r²SCAN gives Cu<sub>2</sub>AgGa (No. 59) a formation energy of 0.00 eV per atom. r²SCAN gives LuRu<sub>2</sub> (No. 194) a formation energy of -0.39 eV per atom.